Simulation summary

DFT (PBE) run on PbSi2Ge3 (Imm2), (010) surface, 18.3 Å film (remark: doubtful: it includes the strain energy of another functional's geometry) finished: surface energy per unit area = 0.9 J/m2